{"formula": "CdZnSn2Sb4", "sg": "I-4m2", "xc": "r²SCAN+rVV10", "mean atomic volume [Å^3/atom]": 26}